| compound | symmetry | theory | result |
|---|---|---|---|
| orthorhombic Ir2 Nb1 Si1 | Cmcm | r2SCAN meta-GGA | field gradient Vzz (Ir) 9.30 ×10²¹ V/m²; field gradient's asymmetry (Ir) 0.30; quadrupole coupling size (Ir) 183 MHz; highest NQR line (Ir) 93.1 MHz |
| La8CoIrAu2 | P2/m | r2SCAN meta-GGA | field gradient Vzz (Ir) 42.2 ×10²¹ V/m²; field gradient's asymmetry (Ir) 0.51 |
| orthorhombic Au1 Ca1 Pt1 | Imma | r2SCAN meta-GGA | field gradient Vzz (Au) -31.7 ×10²¹ V/m²; field gradient's asymmetry (Au) 0.25; quadrupole coupling size (Au) 419 MHz; highest NQR line (Au) 212 MHz |
| AuAsF6 | C2/c | r2SCAN meta-GGA | field gradient Vzz (Au) -9.81 ×10²¹ V/m²; field gradient's asymmetry (Au) 0.37; quadrupole coupling size (Au) 130 MHz; highest NQR line (Au) 66.3 MHz |
| La2Mg4IrCu | Amm2 | r2SCAN meta-GGA | field gradient Vzz (Ir) 31.5 ×10²¹ V/m²; field gradient's asymmetry (Ir) 0.80; quadrupole coupling size (Ir) 622 MHz; highest NQR line (Ir) 343 MHz |
| orthorhombic Nb1 Pt1 Ru1 Ta1 | Pmmm | r2SCAN meta-GGA | field gradient Vzz (Pt) 2.24 ×10²¹ V/m²; field gradient's asymmetry (Pt) 0.48 |
| Y8CoIr2 | C2/m | r2SCAN meta-GGA | field gradient Vzz (Ir) -12.9 ×10²¹ V/m²; field gradient's asymmetry (Ir) 0.41 |
| Sc5PtAu2 | Pbam | r2SCAN meta-GGA | field gradient Vzz (Pt) 37.1 ×10²¹ V/m²; field gradient's asymmetry (Pt) 0.42; field gradient Vzz (Au) -31.9 ×10²¹ V/m²; field gradient's asymmetry (Au) 0.74; quadrupole coupling size (Au) 422 MHz; highest NQR line (Au) 229 MHz |
| monoclinic Ir1 Pt2 S6 | C2/m | r2SCAN+rVV10 | field gradient Vzz (Ir) 17.3 ×10²¹ V/m²; field gradient's asymmetry (Ir) 0.49; quadrupole coupling size (Ir) 342 MHz; highest NQR line (Ir) 177 MHz |
| orthorhombic Ag1 Mg8 Pt2 | Imm2 | r2SCAN meta-GGA | field gradient Vzz (Pt) 3.93 ×10²¹ V/m²; field gradient's asymmetry (Pt) 0.54 |
| Sr2HgUS5 | Cmc21 | r2SCAN+rVV10 | field gradient Vzz (Hg) 42.8 ×10²¹ V/m²; field gradient's asymmetry (Hg) 0.53; quadrupole coupling size (Hg) 401 MHz; highest NQR line (Hg) 210 MHz |
| orthorhombic Au1 Mg6 Rh5 | Cmmm | r2SCAN meta-GGA | field gradient Vzz (Au) -2.82 ×10²¹ V/m²; field gradient's asymmetry (Au) 0.69; quadrupole coupling size (Au) 37.3 MHz; highest NQR line (Au) 20.1 MHz |
| rhombohedral Ag1 Au2 Ga1 Sc4 | R-3m | r2SCAN meta-GGA | field gradient Vzz (Au) 0.49 ×10²¹ V/m²; field gradient's asymmetry (Au) 0.00; quadrupole coupling size (Au) 6.53 MHz; highest NQR line (Au) 3.27 MHz |
| monoclinic Au1 In1 Se2 | C2 | r2SCAN+rVV10 | field gradient Vzz (Au) -43.9 ×10²¹ V/m²; field gradient's asymmetry (Au) 0.12; quadrupole coupling size (Au) 580 MHz; highest NQR line (Au) 291 MHz |
| monoclinic Ca3 Ir2 Sn4 | C2/m | r2SCAN meta-GGA | field gradient Vzz (Ir) 17.5 ×10²¹ V/m²; field gradient's asymmetry (Ir) 0.26; quadrupole coupling size (Ir) 345 MHz; highest NQR line (Ir) 174 MHz |
| trigonal Au1 Ga3 Y2 | P3m1 | r2SCAN meta-GGA | field gradient Vzz (Au) 25.0 ×10²¹ V/m²; field gradient's asymmetry (Au) 0.00; quadrupole coupling size (Au) 330 MHz; highest NQR line (Au) 165 MHz |